Task: estimate the r2SCAN meta-GGA result for a 2D sheet of hafnium titanium sulfide Hf2TiS6 (C2/m, No. 12) (N = 2 layers).
Answer: E_vac − E_VBM 6.4 eV

Task: estimate the DFT (PBEsol) result for neutral antisite Si on the Co sublattice in fluorite-type cobalt disilicide (Fm-3m, No. 225) (24-atom supercell).
Answer: electronic density of states near the Fermi level (within about 0.4 eV) 0.247 states/eV per atom

Q: What does PET-OMat-S (machine-learned potential) give for Ga2Al3As3Sb2 (R3m, No. 160) (remark: without LO-TO splitting)?
A: The highest Γ-point phonon frequency is 358 cm^-1.

Q: What does SCAN give for MoReS2Te2 (Imm2, No. 44)?
A: The electronic density of states near the Fermi level (within about 0.4 eV) is 0.372 states/eV per atom.